[r²SCANh] RbLuW₂O₈ [P3̄m1]: volume = 19 Å3/atom
[r²SCAN+U] CsCrF5 [Immm]: volume = 17 Å3/atom
[PBE] CaZrGeO₅ [P1̄]: volume = 14 Å3/atom
[r2SCAN] RbSbOF₄ [P1̄]: volume = 16 Å3/atom